LDA predicts that an isolated sheet of Al2SeS (isotropic in-plane strain of +2%) has a ΔE vs. the undeformed cell of 7.137 meV atom⁻¹ and an average in-plane stress (tensile positive) of 1.960 N/m.
r2SCAN gives Ba2SrTi3O9 (Cmmm) ([100] axis strained by +2.4%, remaining dimensions unchanged) a ΔE vs. the undeformed cell of 6.982 meV atom⁻¹ and a uniaxial stress (tension positive) of 7.735 GPa.
MACE-MPA-0 (machine-learned potential) gives PbZrO3 (P4mm) (ε_biax = +1.5% in the (001) plane, all other strains zero) a ΔE vs. the undeformed cell of 6.163 meV atom⁻¹ and a mean in-plane stress σ∥ (positive = tensile) of 4.181 GPa.
optB88-vdW predicts that ZnSiN2 (R3m) (-1% biaxial strain in the (0001) plane) has a ΔE vs. the undeformed cell of 2.460 meV atom⁻¹ and a mean in-plane stress σ∥ (positive = tensile) of -3.860 GPa.